Calculated properties

harmonic transition-state theory on optB88-vdW//rev-vdW-DF2 gives the splitting of surface-bound SiBr2 into surface-bound SiBr and one bromine adatom on the molybdenum/silicon-terminated (110) face of tetragonal MoSi2 (remark: the same calculation in rev-vdW-DF2 missed its lab check on barriers) a log10 of the forward rate constant in s⁻¹ (200 °C) of 8.3, a log10 of the forward rate constant in s⁻¹ (300 °C) of 9.1, a log10 of the forward rate constant in s⁻¹ (400 °C) of 9.6, a log10 of the backward rate constant in s⁻¹ (300 °C, per site at unit coverages) of 8.0 and a log10 of the reaction probability per collision from the gas (300 °C) of 0.0.
DFT-PBEsol gives diffusion of C within the plane of the Σ3 (111)/[1-10] symmetric tilt GB of FCC Cu (remark: the same calculation in r2SCAN missed its lab check) an activation energy including any defect formation (along [1-10]) of 1.01 eV, an activation energy including any defect formation (along [11-2]) of 1.01 eV, an activation energy in the easiest direction minus the bulk's of -0.19 eV and an activation energy in the easiest direction minus the bulk's, plus the segregation energy of -0.23 eV.